A Ga atom (bonded to 4 O; 3.82 Å from the defect) at interstitial H (charge -1; as a hydroxyl; nearest metals Ga at 2.3 Å, Zn at 2.6 Å, Ga at 2.6 Å, In at 2.8 Å and Zn at 2.9 Å) in amorphous phase of In-Ga-Zn-O with 1:4:1 cation stoichiometry was studied in r2SCAN (remark: not checked against measurements; a learned potential made the glass; metals trap two of the electrons, and in HSE06 such forms are almost never as stable as charge +1; includes a lasting rearrangement of the glass; without the cell's charged background, about 0.2 eV higher per unit of positive charge; with the core hole its sign may differ), where its initial-state chemical shift of the Ga 1s binding energy from its mean in the defect-free film equals -0.54 eV and its initial-state Ga 1s core-level shift (CLS) from the same atom's binding energy in the pristine structure equals -0.01 eV.
Within r2SCAN, a Ga atom (neighbours O at 1.81, 1.95 and 1.96 Å; H at 1.54 Å; nearest metal Ga at 3.11 Å; 1.54 Å from the defect) at an O vacancy holding one H (charge -1; as H on metal; the missing O was bonded to 3 Ga; nearest metals Ga at 1.9 Å, Ga at 2.2 Å, Ga at 2.5 Å, Ga at 2.5 Å and Ga at 2.9 Å) in amorphous indium gallium oxide with an atomic In:Ga ratio of 1:2 (remark: not checked against measurements; a learned potential made the glass; metals trap two of the electrons, and in HSE06 such forms are almost never as stable as charge +1; includes a lasting rearrangement of the glass; without the cell's charged background, about 0.2 eV higher per unit of positive charge; with the core hole its sign may differ) is found to have an initial-state chemical shift of the Ga 1s binding energy from its mean in the defect-free film of 0.02 eV and an initial-state Ga 1s core-level shift (CLS) from the same atom's binding energy in the pristine structure of -0.09 eV.
A Ga atom (with a share of the trapped electrons; neighbours O at 1.89, 1.90 and 1.90 Å; nearest metal Zn at 2.42 Å; 1.62 Å from the defect) at an O vacancy (charge 0; the missing O was bonded to 1 Ga and 3 Zn; nearest metals Zn at 1.6 Å, Ga at 1.6 Å, Zn at 2.4 Å, Zn at 2.4 Å and Ga at 3.2 Å) in amorphous Ga-Zn oxide (Ga:Zn = 1:5) was studied in r2SCAN (remark: not checked against measurements; a learned potential made the glass; with the core hole its sign may differ), where its initial-state chemical shift of the Ga 1s binding energy from its mean in the defect-free film equals 0.12 eV and its initial-state Ga 1s core-level shift (CLS) from the same atom's binding energy in the pristine structure equals -0.11 eV.
A Ga atom (bonded to 4 O; 3.24 Å from the defect) at an O vacancy holding one H (charge -1; as H on metal; the missing O was bonded to 3 Ga; nearest metals Ga at 1.6 Å, Ga at 1.9 Å, Ga at 2.1 Å, Ga at 3.2 Å and Ga at 3.4 Å) in amorphous Ga2O3 was studied in r2SCAN (remark: not checked against measurements; a learned potential made the glass; metals trap two of the electrons; without the cell's charged background, about 0.2 eV higher per unit of positive charge; with the core hole its sign may differ), where its initial-state chemical shift of the Ga 1s binding energy from its mean in the defect-free film equals 0.11 eV and its initial-state Ga 1s core-level shift (CLS) from the same atom's binding energy in the pristine structure equals 0.07 eV.
Within r2SCAN, a Ga atom (bonded to 5 O; 3.76 Å from the defect) at an O vacancy (charge 0; the missing O was bonded to 2 In and 2 Ga; nearest metals In at 1.8 Å, Ga at 1.8 Å, In at 2.1 Å, Ga at 2.3 Å and Ga at 3.7 Å) in amorphous In-Ga oxide (In:Ga = 2:1) (remark: not checked against measurements; a learned potential made the glass; with the core hole its sign may differ) is found to have an initial-state chemical shift of the Ga 1s binding energy from its mean in the defect-free film of 0.33 eV and an initial-state Ga 1s core-level shift (CLS) from the same atom's binding energy in the pristine structure of -0.15 eV.
A Ga atom (bonded to 4 O; 3.49 Å from the defect) at interstitial H (charge -1; as a hydroxyl; nearest metals Ga at 2.4 Å, Ga at 2.6 Å, Ga at 2.9 Å, Zn at 3.0 Å and Ga at 3.1 Å) in amorphous gallium zinc oxide with an atomic Ga:Zn ratio of 2:1 was studied in r2SCAN (remark: not checked against measurements; a learned potential made the glass; metals trap two of the electrons; without the cell's charged background, about 0.2 eV higher per unit of positive charge; with the core hole its sign may differ), where its initial-state chemical shift of the Ga 1s binding energy from its mean in the defect-free film equals 0.02 eV and its initial-state Ga 1s core-level shift (CLS) from the same atom's binding energy in the pristine structure equals -0.47 eV.
A Ga atom (bonded to 4 O; 3.62 Å from the defect) at an O vacancy (charge +2; the missing O was bonded to 3 Ga; nearest metals Ga at 2.0 Å, Ga at 2.0 Å, Ga at 2.3 Å, Ga at 2.8 Å and Ga at 3.0 Å) in amorphous In-Ga oxide (In:Ga = 1:5) was studied in r2SCAN (remark: not checked against measurements; a learned potential made the glass; without the cell's charged background, about 0.2 eV higher per unit of positive charge; with the core hole its sign may differ), where its initial-state chemical shift of the Ga 1s binding energy from its mean in the defect-free film equals 0.13 eV and its initial-state Ga 1s core-level shift (CLS) from the same atom's binding energy in the pristine structure equals 0.06 eV.
A Ga atom (bonded to 4 O; 2.81 Å from the defect) at interstitial H (charge +1; as a hydroxyl; nearest metals Ga at 2.5 Å, Ga at 2.5 Å, Ga at 2.8 Å, Zn at 3.1 Å and Zn at 3.3 Å) in amorphous gallium zinc oxide with an atomic Ga:Zn ratio of 5:1 was studied in r2SCAN (remark: not checked against measurements; a learned potential made the glass; without the cell's charged background, about 0.2 eV higher per unit of positive charge; with the core hole its sign may differ), where its initial-state chemical shift of the Ga 1s binding energy from its mean in the defect-free film equals -0.27 eV and its initial-state Ga 1s core-level shift (CLS) from the same atom's binding energy in the pristine structure equals 0.08 eV.